r2SCAN meta-GGA gives monoclinic strontium magnesium tungstate in C2/m a magnetic moment of 0.00 μB/atom.
r2SCAN meta-GGA predicts that orthorhombic LiMg3Pt2As in Cmme has a magnetic moment of 0.00 μB/atom.
r2SCAN meta-GGA predicts that VReO6 in P1 has a magnetic moment of 0.00 μB/atom.
r2SCAN meta-GGA predicts that tetragonal Na3W2Mo2O13 in I4/mmm has a magnetic moment of 0.00 μB/atom.
r2SCAN meta-GGA predicts that tetragonal PdHgPb in I4/mmm has a magnetic moment of 0.00 μB/atom.
r2SCAN meta-GGA gives YbAg2 in Imma a magnetic moment of 0.00 μB/atom.
DFT (PBE) predicts that cubic ScRu2Ga in Fm-3m has a magnetic moment of 0.00 μB/atom.
r2SCAN+rVV10 predicts that Ba3HgCd5P6 in P31m has a magnetic moment of 0.00 μB/atom.
r2SCAN+rVV10 predicts that EuCuScTe3 in Cmcm has a magnetic moment of 1.17 μB/atom.
r2SCAN meta-GGA gives tetragonal HoSeF in P4/nmm (remark: 4f moments left out) a magnetic moment of 0.00 μB/atom.
r2SCAN meta-GGA predicts that tetragonal Sr2FeRhO6 in I4/m (remark: the magnetic order is undecided) has a magnetic moment of 0.68 μB/atom.
r2SCAN meta-GGA gives tetragonal EuPt2Cd2 in I4/mmm a magnetic moment of 1.39 μB/atom.